DFT results

With DFT (PBE), we obtain for antimony replacing germanium (Sb(Ge)) (site 1 of 3) in SnGe [P3m1] (on 1 of 12 sublattice sites) (remark: doubtful: it includes the strain energy of another functional's geometry) a substitution energy E_sub of 0.1 eV.
With RPBE, we obtain for cadmium replacing indium (Cd(In)) in InAu2Bi [P-6m2] (on 1 of 8 sublattice sites) (remark: doubtful: it includes the strain energy of another functional's geometry) a substitution energy E_sub of 0.0 eV.